DFT results

- GaN(0001) covered by W2B: r2SCAN with HSE06 band edges (remark: this method failed its lab check) electron barrier 1.02 eV, hole barrier 2.13 eV
- InAlAs2(110) covered by RuO2: r2SCAN with HSE06 band edges (remark: this method failed a lab check: a barrier's change between two contacts on one III–V crystal; this method failed a lab check: a barrier's change between two nitrides or other such compounds on Si or Ge) electron barrier 0.76 eV, hole barrier 0.60 eV
- interstitial Cl at the C49-TiSi2(010)/Si(001) interface, 1.69×10¹⁴ per cm²: HSE (remark: another sort of site lies lower; a lone dopant may differ; an idealized interface; the same calculation in r2SCAN failed its lab check) electron barrier 0.75 eV, hole barrier 0.40 eV
- Ag3In on AlN(000-1): r2SCAN with HSE06 band edges (remark: this method failed its lab check) electron barrier 3.98 eV, hole barrier 1.63 eV
- cubic PdCu3(100)/cubic ZnSe(100) stack: r2SCAN+rVV10 with HSE06 band edges (remark: this method failed a lab check: a barrier's change between two metals on one substrate) electron barrier 1.41 eV, hole barrier 0.93 eV
- Ge(110) covered by ZrVSi: r2SCAN with HSE06 band edges (remark: this method failed its lab check) electron barrier 0.49 eV, hole barrier 0.16 eV
- TaN(11-20) [P-62m]/tetragonal BaTiO3(100) stack: r2SCAN+rVV10 with HSE06 band edges (remark: this method failed a lab check: a barrier's change between two metals on one substrate) electron barrier 0.50 eV, hole barrier 2.79 eV
- orthorhombic Mo2C(010)/cubic LiAlSi(110) stack: r2SCAN+rVV10 with HSE06 band edges (remark: this method failed a lab check: a barrier's change between two metals on one substrate) electron barrier 0.11 eV, hole barrier 0.36 eV
- β-Ga2O3(100) covered by Ag3Sb: r2SCAN with HSE06 band edges (remark: this method failed its lab check) electron barrier 0.66 eV, hole barrier 3.53 eV
- diamond(110) covered by Mo2N: r2SCAN with HSE06 band edges (remark: this method failed its lab check) electron barrier 4.24 eV, hole barrier 1.06 eV
- monolayer ZrS3/RhTe2: r2SCAN+rVV10 with HSE06 band edges (remark: this method failed a lab check: a barrier's change between two contacts, against spectra) electron barrier 0.555 eV, hole barrier 1.469 eV
- 4H-SiC(000-1) covered by TaRu: r2SCAN with HSE06 band edges (remark: this method failed its lab check) electron barrier 1.13 eV, hole barrier 2.01 eV
- CdTe(110) covered by YSn3: r2SCAN with HSE06 band edges (remark: this method failed its lab check) electron barrier 0.22 eV, hole barrier 1.02 eV
- CdZnTe2(110) covered by Os: r2SCAN with HSE06 band edges (remark: this method failed a lab check: a barrier's change between two contacts on one III–V crystal; this method failed a lab check: a barrier's change between two nitrides or other such compounds on Si or Ge) electron barrier 0.63 eV, hole barrier 0.85 eV
- monolayer PdSe2/Ti(0001): r2SCAN+rVV10 with HSE06 band edges (remark: the sheet didn't stay whole; this method failed a lab check: a barrier's change between two contacts, against spectra) electron barrier 1.079 eV, hole barrier 1.166 eV
- F-terminated diamond(110) covered by PdIn: r2SCAN with HSE06 band edges (remark: this method failed its lab check) electron barrier 0.73 eV, hole barrier 4.57 eV